First-principles data

r2SCAN gives monoclinic Mg4ZnO5 [C2/m] a cell volume per atom of 9.4 Å^3/atom.
r2SCAN predicts that the (11-1) surface of triclinic Ge8Si15CS48 [P1] has a surface energy of 0.32 J/m^2.